Computed values

Crystal; Symmetry; Method; Bulk modulus [GPa]
Mg4ScSe5; I4/mmm; PET-OMat-S (machine-learned potential); 63
trinickel boride (Ni3B); I-4; SevenNet-0 (machine-learned potential); 228
Pt10InGa5; P2/m; r²SCAN; 188
Ti6Al2PN; C2/m; HSE06; 143
Pt4Cu; I4/m; EAM (force field); 273
BaPtTe; Cmcm; r²SCAN; 62
CrIr4; I4/m; MACE-MPA-0 (machine-learned potential); 362
BeZn3S2Se2; R3m; PBEsol; 75
PdAu7; Fm-3m; PBEsol; 181
TaPd; P4/mmm; PBEsol; 230
BaSrSi4; P2/m; r²SCAN; 59
ZnBi2O4; C2/m; PBEsol; 63